Calculated properties

According to binary-encounter-Bethe (BEB) theory on Hartree-Fock orbitals with an ωB97M-V threshold, gaseous NiH(dmamp) (name: (1-dimethylamino-2-methyl-2-propoxo)hydridonickel) (remark: not checked against measurements; its ionization threshold is unsure) has a maximum of the total ionization cross section σ_ion(E) for electron collisions of 20.9 Å² and an incident electron energy at maximum ionization cross section of 86 eV.
According to binary-encounter-Bethe (BEB) theory on G0W0 levels//ωB97X-D3(BJ), gaseous TiFCl2 (name: dichlorofluorotitanium) (remark: not checked against measurements) has a maximum of the total ionization cross section σ_ion(E) for electron collisions of 11.1 Å² and an incident electron energy at maximum ionization cross section of 78 eV.
At the binary-encounter-Bethe (BEB) theory on Hartree-Fock orbitals with an ωB97M-V threshold level, gaseous AlH(iPr) (name: hydrido(isopropyl)aluminium) (remark: this method missed its lab check) shows a maximum of the total ionization cross section σ_ion(E) for electron collisions of 12.3 Å².
At the binary-encounter-Bethe (BEB) theory on Hartree-Fock orbitals with an ωB97M-V threshold level, gaseous Pt(CO)3(PMe3) (name: tricarbonyl(trimethylphosphine)platinum) (remark: not checked against measurements) shows a maximum of the total ionization cross section σ_ion(E) for electron collisions of 24.9 Å² and an incident electron energy at maximum ionization cross section of 82 eV.
At the binary-encounter-Bethe (BEB) theory on Hartree-Fock orbitals with an ωB97M-V threshold level, gaseous BHF2 (name: difluoroborane) (remark: this method missed its lab check) shows a maximum of the total ionization cross section σ_ion(E) for electron collisions of 3.69 Å².
According to binary-encounter-Bethe (BEB) theory on Hartree-Fock orbitals with an ωB97M-V threshold, gaseous YH(OiPr)2 (name: hydridodiisopropoxoyttrium) (remark: not checked against measurements) has a maximum of the total ionization cross section σ_ion(E) for electron collisions of 23.2 Å² and an incident electron energy at maximum ionization cross section of 78 eV.
According to binary-encounter-Bethe (BEB) theory on G0W0 levels//ωB97X-D3(BJ), gaseous CrO2Cl(NH2) (name: amidochlorodioxochromium) (remark: not checked against measurements) has a maximum of the total ionization cross section σ_ion(E) for electron collisions of 12.3 Å² and an incident electron energy at maximum ionization cross section of 86 eV.
According to binary-encounter-Bethe (BEB) theory on Hartree-Fock orbitals with an ωB97M-V threshold, gaseous GeMe3(NHMe) (name: trimethyl(methylamino)germane) (remark: this method missed its lab check) has a maximum of the total ionization cross section σ_ion(E) for electron collisions of 17.5 Å².